DFT results

Formula & Symmetry & System & Functional & Remark & Result \\
\hline
N$_{2}$ScTi$_{2}$ & C2/m & - & r²SCAN & - & crystallographic density D$_{x}$ 4.62 g cm⁻³; formation energy ΔE$_{cp}$ relative to the most competing phases 81 meV atom⁻¹; cohesive energy 6.26 eV per atom; D(E$_{F}$) 0.49 per eV per atom \\
F$_{3}$MoO & P2$_{1}$/c & carriers: electrons & HSE & without spin-orbit coupling & min[E$_{CB2}$(k) − E$_{CB1}$(k)] for k near the CBM (HSE06, up to 5 eV) 0.00 eV \\
B$_{3}$Cd$_{4}$LuO$_{10}$ & Cm & - & r²SCAN & - & magnetic moment per atom 0.00 Bohr magnetons per atom \\
CaO$_{8}$Zn$_{7}$ & P3m1 & - & r²SCAN & without LO-TO splitting & highest Γ-point phonon frequency 558 1/cm \\
SSeSi & P2$_{1}$/c & - & r2SCAN+rVV10 & - & r2SCAN-BTE κ$_{l}$ ∥ a at room temperature 1.26 W/m-K; κ$_{lat}$,b (300 K, BTE, r2SCAN) 2.98 W/m-K; c-axis κ$_{lat}$ at room temperature from first-principles Boltzmann transport (r²SCAN) 6.03 W/m-K; MFP below which phonons contribute 50% of κ$_{lat}$ at room temperature (r²SCAN, BTE) 21.6 nm; directionally averaged lattice thermal conductivity κ$_{l}$ at room temperature for a monoisotopic composition (Peierls–Boltzmann equation, r2SCAN) 3.39 W/m-K; 4-phonon to total scattering rate ratio for heat-carrying modes (phonon BTE, r2SCAN, 300 K) 13.3 % \\
LuO$_{2}$Sc & R$\bar{3}$m & - & r2SCAN, at 300 K with vibrations & - & r2SCAN volume at room temperature including vibrational effects 16.00 Å³/atom \\
Ga$_{2}$MgMn$_{2}$O$_{8}$ & Imm2 & - & r2SCAN+U & - & mean atomic volume 10.8 Å³/atom \\
Ba$_{8}$In$_{8}$O$_{19}$ & Cm & - & r2SCANh & - & heat of formation -2.28 eV per atom \\
Sr6CdZr(BO3)6 & R-3 & - & HSE & - & magnetic moment per atom 0.00 Bohr magnetons per atom \\
Al$_{2}$FeO$_{4}$ & I4$_{1}$/amd & - & Boltzmann equation in r2SCAN+U & - & relative contribution of phonon coherences to the lattice thermal conductivity at room temperature (BTE, r2SCAN+U) 4.00 %; mean phonon Γ/ω at room temperature (r2SCAN+U BTE) 1.30 % \\
Ba$_{2}$CuLuO$_{4}$ & P4/mmm & - & r²SCAN & - & mean atomic volume 18.6 Å³/atom \\
Ag1 Pr2 Si3 & #191 & - & r2SCAN, for the best-conducting or the mean polarisation & above a zero of ε1 at 0.79 eV that is too damped to count & lowest plasmon energy for the electric field along the most conductive direction or averaged over directions 14.12 eV \\